Calculated properties

* Mo4C3Si [Pmm2], Ga substituting for Si, 1 in 4: r2SCAN meta-GGA density of states within about 0.4 eV of the Fermi energy 0.381 states/eV per atom